Calculated properties

Calculations on OOH adsorbed on Rh(111) precovered with 9.9 CO per nm² (1.01 nm² cell) with rev-vdW-DF2 (remark: this method missed its lab check on clean surfaces; an adsorbed state may be short-lived; a bond is so stretched that an adsorbate may be little more than its pieces; includes a transfer of charge that depends on the cell, and is probably overstated) yield a change in E_ads with respect to the pristine surface (positive = less strongly bound) of 0.41 eV.
With r²SCAN+rVV10//rev-vdW-DF2, we obtain for Mo(N(CH3)2)4 adsorbed on Mo(321) precovered with 10.8 NH per nm² (1.67 nm² cell) (remark: the same calculation in rev-vdW-DF2 missed its lab check on clean surfaces; an adsorbed state may be short-lived; it binds differently on the clean surface) a change in E_ads with respect to the pristine surface (positive = less strongly bound) of 3.96 eV.
With optB88-vdW//rev-vdW-DF2, we obtain for CH3CH(CH3)OH on ruthenium(0001) with a chd precoverage of 1.9 per nm² (1.59 nm² cell, chd: 1,3-cyclohexadiene) (remark: the same calculation in rev-vdW-DF2 missed its lab check on clean surfaces; the clean surface's cell may differ in width) a change in E_ads with respect to the pristine surface (positive = less strongly bound) of 0.03 eV.
Calculations on Ir(C2H4)2(acac) adsorbed on Ir(111) precovered with 15.5 Zn per nm² (1.61 nm² cell, acac: acetylacetonate) with optB88-vdW//rev-vdW-DF2 (remark: the same calculation in rev-vdW-DF2 missed its lab check on clean surfaces; it may split as it lands; it binds differently on the clean surface) yield a change in E_ads with respect to the pristine surface (positive = less strongly bound) of 1.42 eV.
Calculations on SiHCl2 adsorbed on a Co/Si-terminated CoSi(100) slab already carrying 3.2 Me-amd per nm² (1.56 nm² cell, Me-amd: N,N'-dimethylacetamidinate) with r²SCAN+rVV10//rev-vdW-DF2 (remark: the same calculation in rev-vdW-DF2 missed its lab check on clean surfaces; the layer has a lower arrangement that the search missed; the slab's lower magnetic state isn't used; the clean surface's cell may differ in width) yield a change in E_ads with respect to the pristine surface (positive = less strongly bound) of 1.00 eV.
Calculations on Si2Cl6 on EtCp-precovered (1.9 nm⁻²) Ni/Si-terminated NiSi(111) (1.54 nm² cell) with optB88-vdW//rev-vdW-DF2 (remark: the same calculation in rev-vdW-DF2 missed its lab check on clean surfaces; the clean surface's cell may differ in width) yield a change in E_ads with respect to the pristine surface (positive = less strongly bound) of -0.14 eV.
Calculations on adsorbed SiH3SiHSiH3 on the Ni-terminated δ-phase Ni2Si(100) slab (lattice parameters b < a < c) with a preadsorbed CO coverage of 5.7 nm⁻² (1.05 nm² cell) with r²SCAN+rVV10//rev-vdW-DF2 (remark: the same calculation in rev-vdW-DF2 missed its lab check on clean surfaces; the layer rearranges into a higher form than its reference, and a lower one may exist; an adsorbate has partly split; a bond is so stretched that an adsorbate may be little more than its pieces; an adsorbed state may be short-lived) yield a change in E_ads with respect to the pristine surface (positive = less strongly bound) of 2.48 eV.
Calculations on Al(CH3)3 adsorbed on Al-terminated Al3Ti(110) precovered with 17.1 Al per nm² (1.4 nm² cell) with RPBE//rev-vdW-DF2 (remark: the same calculation in rev-vdW-DF2 missed its lab check on clean surfaces; an adsorbed state may be short-lived) yield a change in E_ads with respect to the pristine surface (positive = less strongly bound) of 0.16 eV.
With r²SCAN+rVV10//rev-vdW-DF2, we obtain for TaBr5 on Si-terminated TaSi2(10-12) with a preadsorbed CH3 density of 6.5 × 10¹⁴ cm⁻² (1.53 nm² cell) (remark: the same calculation in rev-vdW-DF2 missed its lab check on clean surfaces; the surface itself rearranges; an adsorbed state may be short-lived; the clean surface was searched harder than the layer; it binds differently on the clean surface) a change in E_ads with respect to the pristine surface (positive = less strongly bound) of 1.29 eV.
With RPBE//rev-vdW-DF2, we obtain for adsorbed SiH3SiH2 on the Si-terminated CoSi2(111) slab with a preadsorbed iPr-amd coverage of 1.3 nm⁻² (1.49 nm² cell, iPr-amd: N,N'-diisopropylacetamidinate) (remark: the same calculation in rev-vdW-DF2 missed its lab check on clean surfaces; a bond is so stretched that an adsorbate may be little more than its pieces; the clean surface was searched harder than the layer; the clean surface's cell may differ in width) a change in E_ads with respect to the pristine surface (positive = less strongly bound) of 1.19 eV.
With optB88-vdW//rev-vdW-DF2, we obtain for AlH3(N(CH3)3) adsorbed on Al/Ir-terminated IrAl(110) precovered with 3.9 Al per nm² (1.02 nm² cell) (remark: the same calculation in rev-vdW-DF2 missed its lab check on clean surfaces; the surface itself rearranges; it may split as it lands) a change in E_ads with respect to the pristine surface (positive = less strongly bound) of 1.53 eV.
Calculations on Si3H8 adsorbed on Si-terminated tetragonal MoSi2(112) precovered with 1.8 C6H6 per nm² (1.65 nm² cell) with optB88-vdW//rev-vdW-DF2 (remark: the same calculation in rev-vdW-DF2 missed its lab check on clean surfaces; the clean surface's cell may differ in width) yield a change in E_ads with respect to the pristine surface (positive = less strongly bound) of -0.20 eV.
Calculations on SiH3SiHSiH3 on the Si-terminated RhSi(011) surface (MnP type, axes b < a < c) with a precoverage of 12.6 Si per nm² (1.58 nm² cell) with RPBE//rev-vdW-DF2 (remark: the same calculation in rev-vdW-DF2 missed its lab check on clean surfaces; an adsorbate has partly split; the search may have missed a lower arrangement of the layer; the clean surface was searched harder than the layer) yield a change in E_ads with respect to the pristine surface (positive = less strongly bound) of 0.51 eV.
With RPBE//rev-vdW-DF2, we obtain for HI on Al-terminated θ-CuAl2(001) with 6.8 preadsorbed I atoms per nm² (1.46 nm² cell) (remark: the same calculation in rev-vdW-DF2 missed its lab check on clean surfaces; an adsorbed state may be short-lived) a change in E_ads with respect to the pristine surface (positive = less strongly bound) of 0.09 eV.
With rev-vdW-DF2, we obtain for PtF6* on Si-terminated PtSi(011) (b < a < c) at a preadsorbed Pt coverage of 17.7 nm⁻² (1.58 nm² cell) (remark: this method missed its lab check on clean surfaces; an adsorbed state may be short-lived; it may split as it lands) a change in E_ads with respect to the pristine surface (positive = less strongly bound) of 2.70 eV.
With RPBE//rev-vdW-DF2, we obtain for AlI3 adsorbed on Al/Ni-terminated NiAl(110) precovered with 3.0 Me-amd per nm² (1.64 nm² cell, Me-amd: N,N'-dimethylacetamidinate) (remark: the same calculation in rev-vdW-DF2 missed its lab check on clean surfaces; a pose with a barely broken bond is lower; an adsorbed state may be short-lived; it may split as it lands; the clean surface's cell may differ in width; it binds differently on the clean surface) a change in E_ads with respect to the pristine surface (positive = less strongly bound) of 0.97 eV.